First-principles data

At the transition-state theory with Eckart tunneling on CCSD(T)//ωB97X-D3(BJ) level, the gas-phase addition of SiH4 to WO2Cl2 to form WH(O)(SiH3O)Cl2 (remark: not checked against measurements; may be far slower at low pressure; its basis overbinds saddles with such heavy atoms, so the barrier is probably too low) shows a log10 of the high-pressure-limit rate constant (cm³ molecule⁻¹ s⁻¹) at 100 °C of -23.5, a log10 of the high-pressure-limit rate constant (cm³ molecule⁻¹ s⁻¹) at 200 °C of -21.3, a log10 of the high-pressure-limit rate constant (cm³ molecule⁻¹ s⁻¹) at 300 °C of -19.9 and a log10 of the high-pressure-limit rate constant (cm³ molecule⁻¹ s⁻¹) at 400 °C of -18.9. At the HSE06-D3//r²SCAN+rVV10 level, RuO4 adsorbed on 4H-SiC(0001), with one H on each top Si atom (coverage 1.02 per nm², intact) (remark: not checked against measurements; at best metastable, as a reacted form is lower in r2SCAN+rVV10) shows a ΔE_ads (negative means binding) of -0.40 eV. According to r²SCAN + a Boltzmann size-effect model, CuAu-type LiBi (monocrystalline with (001) top facet, current flow along [100], zero surface specularity) (remark: not checked against measurements; its bulk resistivity comes from a calculation that missed its lab check) has a square-wire resistivity at 295 K and 5 nm linewidth of 16.0 uOhm cm, a square-wire resistivity at 295 K and 10 nm linewidth of 12.9 uOhm cm and a square-wire resistivity at 295 K and 20 nm linewidth of 11.4 uOhm cm. At the HSE06 hybrid DFT level, Ga on Al's site in wurtzite AlN in P63mc shows an only thermodynamically stable charge state of 0.00 e. According to HSE06 hybrid DFT, a near-interface arsenic vacancy at the Al2O3/In0.5Ga0.5As(001) interface with cation termination (in In0.5Ga0.5As, 7.9 Å from Al2O3/In0.5Ga0.5As interface 2, lower cation-terminated In0.5Ga0.5As(001) face, site coordinated by 2 Ga and 2 In) (remark: one site in one model; shallow levels aren't counted) has a q (E_VBM ≤ EF ≤ E_CBM, In0.5Ga0.5As) of 1 e. At the r2SCAN meta-GGA level, a Ga atom (bonded to 4 O at 1.79 to 1.90 Å) in InGaZnO4 (amorphous, low density, 5.53 g/cm³) (melt-quench model no. 3, without defects) (remark: such values missed their lab check; a learned potential made the glass) shows a ⁷¹Ga quadrupole coupling constant (C_Q) of -16.7 MHz and an EFG tensor asymmetry of 0.78. According to optB88-vdW on rev-vdW-DF2 geometries, an ordered monolayer of the amine C8H19N (R-NH2 → RNH2*, R = octyl) on clean (-111) surface of monoclinic HfO2 (molecular coverage 4.58 nm⁻², 2 per periodic cell) (remark: not checked against measurements) has a reaction energy per molecule relative to the uncoated surface and gas-phase molecules (negative = favorable) of -1.95 eV. According to DFT (PBEsol), Hf0.5Zr0.5O2:Sr (Pca2₁, 3.12% cation-site substitution, 1.56% of O sites vacant for charge balance) (cell and ions relaxed to zero stress, single Zr16Hf15SrO63 SQS cell, single-domain state, 1 along the long axis, 3 along P measured from the fluorite phase) (remark: not checked against measurements) has a stiffness coefficient C44 of 83 GPa, a stiffness coefficient C55 of 80 GPa and a stiffness coefficient C66 of 113 GPa. At the HISS level, a substitutional nitrogen impurity (N_O) in amorphous In-Ga-Zn-O of composition In:Ga:Zn = 10:1:1 (O site with initial bond lengths O–In = 2.08, 2.11, 2.52 Å and O–Zn = 2.09 Å) (remark: a learned potential made the glass; not checked against measurements, and a related check on crystals missed; a single hole may be bound too weakly; one site in one model; may include the glass's own relaxation) shows an effective two-electron correlation energy (U_eff) of -0.28 eV. According to r²SCAN ΔSCF on HSE06 geometries, a Si atom (bonded to 1 H at 1.49 Å and 3 Si at 2.31 to 2.35 Å; 0.9 Å into the Si from the interface) in a stack of Si(001)–SiO2 interface subjected to a biaxial compression of 1.5% (remark: atoms' shifts narrowly missed their lab check; one small model of the interface; the frozen core made Si's shifts 12% too large in test molecules) has a Si 2p chemical shift from the average binding energy in the bulk-like region of the elemental Si of 0.06 eV. According to PBE0-D3(BJ), gaseous BMe2(OH) has a molecular dipole moment of 1.38 D, a HOMO eigenvalue of -8.43 eV, a calculated ε_LUMO − ε_HOMO of 8.13 eV, a vibrational zero-point energy of 242.4 kJ/mol, an entropy at 298 K and standard pressure of 312 J/(mol K) and a harmonic wavenumber of the most intense infrared absorption of 1356 cm^-1. At the LC-ωPBE-D3(BJ)/SMD//B3LYP-D4 level, the aqueous cleavage of the Si-O bond of Si(OH)F2-OSiH3 (a cluster model of SiO2) by HF2⁻ (1 further explicit water, etchant at 1 mol/L, associative path) (remark: this method missed its lab check; with so few waters the separated reactants lie too high, so the etchant seems too reactive) shows a ΔG of the reactant complex vs. separated reactants (25 °C) of 13.8 kJ/mol, a free energy of TS1 (Si–F formation with H transfer) relative to the isolated reactants at 25 °C of 27.0 kJ/mol, a relative Gibbs energy of the intermediate adduct (25 °C, separated reactants taken as zero) of -3.0 kJ/mol, a G(TS2) − G(separated reactants) for Si–O bond breaking with H transfer at 25 °C of 38.8 kJ/mol and a product-complex free energy at 25 °C, referenced to the free reactants of -14.3 kJ/mol. According to RPBE//rev-vdW-DF2, the step from cyclo[CH(O)CH2CH2CHCHCH]* and O* (initial state) to cyclo[CCHCH(O)CH2CH2CH]* and OH* (final state) on the Ru(0001) facet (remark: not checked against measurements) has a ΔE of reaction with adsorbates at infinite separation of 0.73 eV. At the LAK on r²SCAN geometries level, a Ga atom (bonded to 4 O; 3.93 Å from the defect) at interstitial H (charge -1; as H on metal; nearest metals In at 1.8 Å, Zn at 2.2 Å, Zn at 2.9 Å, Zn at 2.9 Å and Ga at 3.1 Å) in amorphous indium gallium zinc oxide with an atomic ratio of In:Ga:Zn = 1:3:2 (remark: such values missed their lab check; a learned potential made the glass; usually not the lowest form at this charge; includes a lasting rearrangement of the glass) shows a ⁷¹Ga quadrupole coupling constant (C_Q) of 9.9 MHz. At the DD-r²SCAN level, C at the O position in β-gallium sesquioxide (3-coordinate O site, mean O–Ga bond length 1.91 Å, spin-only moments 0 μB (charge +2) and 1 μB (charge +1), charge +1 in a higher-lying local minimum) (remark: one charge is never the lowest (negative U); the host also self-traps holes; such values missed their lab check) shows a vertical emission energy for radiative capture of a hole by the defect in charge state +1 of 1.96 eV and a vertical photoionisation energy for hole release from charge state +2 of 4.80 eV. At the rev-vdW-DF2 level, the reaction HCN* → CH* + N* on Si-terminated tetragonal MoSi2(112) (remark: this method missed its lab check; the surface itself rearranges) shows an activation barrier relative to the adsorbed reactant of 1.06 eV and a transition-state energy relative to the gas-phase reactant of -0.60 eV. According to r²SCAN with a full core hole, an O atom (of a hydroxyl; neighbours Zn at 2.05 Å (which has 4 O), Zn at 2.06 Å (4 O), Zn at 2.08 Å (5 O); H at 0.985 Å; 0.98 Å from the defect) at interstitial H (charge +1; as a hydroxyl; nearest metals Zn at 2.5 Å, Zn at 2.5 Å, Zn at 2.6 Å, Zn at 2.6 Å and Zn at 2.6 Å) in amorphous indium-zinc oxide (1:3 In:Zn) (1 eV line broadening, absolute energy scale set by the measured peak of ZnO) (remark: such values missed their lab check; a learned potential made the glass; includes a lasting rearrangement of the glass) has an O K-edge XANES onset energy at σ = 0.25 Mb of 533.83 eV, an O K-edge absorption centroid position in the 528–548 eV window of 539.56 eV, an O K-edge XAS peak position (1st of 2 peaks) of 538.2 eV and an O K-edge XAS peak position (peak 2 of 2) of 544.2 eV. At the DD-PBE0 level, an O vacancy in amorphous In-Zn oxide (In:Zn = 2:1) (mean over samples, Fermi level at the conduction band minimum, against ½O2) (remark: a learned potential made the glass; not checked against measurements) shows a sum of the lowest formation energy and the long-range migration barrier, charge +2 of 2.95 eV. According to rev-vdW-DF2, the reaction Co(iPr-amd)2* → Co(CH3CH(CH2)NC(CH3)NCH(CH3)CH3)(iPr-amd)* + H* on Co/Si-terminated CoSi(100) (iPr-amd: N,N'-diisopropylacetamidinate) (remark: this method missed its lab check; the barrier may be too low, as DFT didn't follow the whole path) has a transition-state energy relative to the gas-phase reactant of -3.83 eV. According to r2SCAN meta-GGA, Ir (iridium) in Fm-3m (under uniaxial tension along [100], all other stress components relaxed) (remark: past the first instability in r2SCAN) has a relative change in volume ΔV/V0 under 27.5% tensile strain of 13.9 % and a relative change in volume ΔV/V0 under 30% tensile strain of 15.3 %. At the r²SCAN+rVV10 level, the ligand transfer F* + BBr3 → Br* + BFBr2, which hands Br to the added Al atom (originally bonded to 5 F) on alpha-AlF3 (01-12) slab with one surplus AlF3 formula unit on the surface (cell area 1.92 nm²) shows a change in zero-point energy from the adsorbed state to the transition state of -0.01 eV, a zero-point vibrational energy correction to the TS energy, with separated reactants as the zero of energy of 0.00 eV, a ZPE contribution to the adsorption energy of the unreacted adsorbed state of 0.01 eV and a zero-point contribution to the reaction energy with reactants and products both at infinite separation of 0.01 eV. At the optB88-vdW//r²SCAN+rVV10 level, the reaction [C6H5S]* + HfCp(NMe2)3 → NMe2* + [C6H5S]Hf(C5H5)(NMe2)2 (HfCp(NMe2)3 = (cyclopentadienyl)tris(dimethylamido)hafnium) at a full inhibitor layer of benzenethiol (bound by PhSH → C6H5S* + ½ H2; 5.4 per nm²), less one molecule per cell, on bare Cu(111) slab (supercell area of 1.48 nm²) (remark: not checked against measurements; a higher saddle may lie on the way; a surface atom is drawn up, over an unknown barrier; an inhibitor lifts off the surface, over an unknown barrier; from a constrained structure, not a true saddle) shows a ΔETS (vs. separated reactants) of 0.93 eV and an activation barrier relative to the adsorbed state of 1.80 eV. According to rev-vdW-DF2, an adlayer of AlF on Al-terminated Al3Ti(110) (1.4 nm² cell) (remark: lies above a mixture of thinner and denser layers in rev-vdW-DF2) has a work function at a coverage of 4.3 per nm² of 5.20 eV and a Δq_Bader per adsorbate (mean, negative for electron gain) at 4.3 nm⁻² of -0.09 e. At the RPBE//rev-vdW-DF2 level, the (110) surface plane of rhodium silicide (Rh2Si) in Pnma (outer planes as cut: Si/Si/Rh/Rh at depths of 0.0/0.2/0.4/0.8 Å, axes: 5.5 × 3.9 × 7.4 Å) (remark: not checked against measurements) shows an E_vac − EF of 4.51 eV. At the transition-state theory on r²SCAN+rVV10 level, the reaction Al-O + NH3 → Al-NH2 + H-O of one molecule with one Al-O bond in HfAl2O5 in the amorphous state (attack at the Al of one AlO5 unit, 1.82 Å bond taken as typical, leaving O shared by 3 Al at 98° and 132° to this bond) (remark: not checked against measurements; a learned potential made the glass; other bonds change too; includes the molecule's move from another atom, where it may react more easily; the attacked bond doesn't fully break; no tunnelling or back reaction) shows a log₁₀(k0/s⁻¹) at 25 °C, with the zero-point term absorbed into the prefactor k0 of 15.1, a log₁₀(k0/s⁻¹) at 400 °C, with the zero-point term absorbed into the prefactor k0 of 13.9 and a log₁₀(k0/s⁻¹) at 900 °C, with the zero-point term absorbed into the prefactor k0 of 13.5. According to scalar-relativistic r²SCAN, a neutral Ag atom interacting with a neutral Tl atom in vacuum (lowest-energy state found, zero impact parameter, as a function of c.m. collision energy) (remark: not checked against measurements) has a r_min(E = 300 eV) of 1.015 Å, a r_min(E = 1000 eV) of 0.759 Å and a r_min(E = 3000 eV) of 0.558 Å. At the HSE06 + one-dimensional multiphonon theory level, a Si antisite on the N site paired with a N vacancy in beta-trisilicon tetranitride (N sites: CN = 3 to Si, d_avg = 1.74 Å, and CN = 3 to Si, d_avg = 1.74 Å, M = 0 μB (q = -2), 1 μB (q = -3)) (remark: the repulsion is overstated; such values missed their lab check badly, and real capture can be far faster) shows a direct NMP electron capture cross section, 300 K, charge state -2 of 3.3e-20 cm², a direct NMP electron capture cross section, 150 K, charge state -2 of 9.2e-22 cm², a direct NMP electron capture cross section, 450 K, charge state -2 of 1.8e-19 cm², an electron capture coefficient Cn at 300 K by direct multiphonon capture, initial charge state -2 of 4.6e-13 cm³/s and an Ea of the electron capture cross section around 300 K, defect initially in charge state -2 of 0.12 eV. At the a collision-limit estimate on CCSD(T)//PBE0-D3(BJ) with Lindemann falloff level, the gas-phase reaction Al(N(CH3)2)F2 → Al(CH3N)F2 + CH3 (remark: not checked against measurements) shows a decadic logarithm of the maximum rate coefficient in s⁻¹ at 300 °C in 100 Pa of N2 of -14.2. At the scalar-relativistic r²SCAN level, a neutral He atom interacting with a neutral La atom in vacuum (for the lowest-energy unrestricted determinant found) shows a total spin squared ⟨S²⟩ at an interatomic distance of 0.35 Å of 0.78, a total spin squared ⟨S²⟩ at an interatomic distance of 0.4 Å of 0.97, a total spin squared ⟨S²⟩ at an interatomic distance of 0.45 Å of 0.99, a total spin squared ⟨S²⟩ at an interatomic distance of 0.5 Å of 3.75, a total spin squared ⟨S²⟩ at an interatomic distance of 0.6 Å of 3.76 and a total spin squared ⟨S²⟩ at an interatomic distance of 0.7 Å of 3.76. According to r²SCAN+rVV10, Ce-doped orthorhombic Pbcn Hf0.5Zr0.5O2 with 6.25% of cation sites doped (coherent with the (001) plane of the polar phase at 0% biaxial strain, in its own most stable orientation, one SQS supercell (Hf15Zr15Ce2O64)) has a volume per cation site of 37.39 Å^3 and a σ∥ (mean in-plane stress, tensile positive) of 4.5 GPa. According to CCSD(T) with measured sublimation enthalpies and rev-vdW-DF2's formation energy of the solid, the reaction NiCp2(g) + 1/3 Si3H8(g) → NiSi(s) + 2 CpH(g) + 1/3 H2(g) has a heat of reaction at 298 K (ΔH) of -1.51 eV. At the harmonic transition-state theory on r²SCAN+rVV10//rev-vdW-DF2 level, Mo(CH3)F5* dissociation into MoF5* and CH3* on Mo(110) (remark: the same calculation in rev-vdW-DF2 missed its lab check on barriers; no saddle, as the path falls straight to the products; a reactant or product has no intact minimum; further bonds break past the saddle) shows a log10 of the backward rate constant in site⁻¹ s⁻¹ at 300 °C and unit coverages of -2.3.